r²SCAN predicts that the (121) surface of ZnInGaS4 (I-4) (remark: may be polar) has a surface energy γ of 0.62 J/m^2.
r²SCAN+rVV10 predicts that the (0001) surface of Bi2Nb3S6 (P63/mcm) has a surface energy γ of 0.55 J/m^2.
r²SCAN predicts that a (310)-oriented surface of β-Mn-type Al2W3C has a surface energy γ of 2.39 J/m^2.
r²SCAN gives the (010) surface of ScMgCo4B4 (Cmmm) (no spin) a surface energy γ of 2.02 J/m^2.
r²SCAN predicts that a (01-2)-oriented surface of AgV2O6 (silver vanadium oxide) (P-1, no. 2) has a surface energy γ of 0.53 J/m^2.
r²SCAN+rVV10 predicts that the (001) surface of Zr3SiO8 (I-42m) has a surface energy γ of 1.63 J/m^2.
r²SCAN+rVV10 predicts that the (10-13) surface of YAgSn (P63mc) has a surface energy γ of 1.35 J/m^2.
r²SCAN+rVV10 predicts that a (001)-oriented surface of stannite HgCu2GeS4 has a surface energy γ of 0.53 J/m^2.